1. Co8Ni3 (C2/m): r2SCAN cell volume per atom 10.7 Å³ per atom